| formula | system | method | lowest Wiberg bond order from Sr to the ligand's phosphoryl O | largest Sr–O(phosphoryl) Wiberg bond index of the ligand | max. WBI(Sr–OH2) |
|---|---|---|---|---|---|
| [Sr(C2H7O7P2)(H2O)7]+ in water | capped square antiprismatic, singlet, ligand bound by 2 phosphoryl O, protonated at alcohol O and phosphoryl O ×3; ligand, in any protonation state: 1-hydroxyethane-1,1-diphosphonate | ωB97M-V/SMD//B3LYP-D4 with no outer waters | 0.05 | 0.06 | 0.05 |